{"compound": "ordered K0.5Na0.5VO3", "space_group": "R-3", "method": "r²SCAN", "remark": "without LO-TO splitting", "highest Γ-point phonon frequency [cm⁻¹]": 868}
{"compound": "Pt3GeSi5", "space_group": "Imm2", "method": "r²SCAN", "mass per unit volume [g cm⁻³]": 9.01, "cohesive energy (E_coh) [eV/atom]": 5.30, "total DOS at the Fermi energy [per eV per atom]": 0.256}
{"compound": "ZrBeB", "space_group": "I41md", "method": "r²SCAN", "total magnetic moment per atom [μB per atom]": 0.00}
{"compound": "Li2MgH4", "space_group": "Cmmm", "method": "r²SCAN", "total magnetic moment per atom [μB per atom]": 0.00}